Q: What does PBEsol give for HfO2: the (−111) surface of monoclinic HfO2 with 3 O and 2 H added, structure bb1f90?
A: The E_rel (start = 0) is -1.58 eV.

Task: estimate the PBEsol result for Si: the Si(001) surface with 1 As, 1 P and 4 H added, structure db1833.
Answer: E_rel (start = 0) -2.39 eV

Q: What does PBEsol give for SiO2: α-quartz with 1 Al, 1 N and 1 H added, and 2 O and 1 Si removed, in charge state +2, structure 9a71b4?
A: The E_rel (start = 0) is -1.56 eV.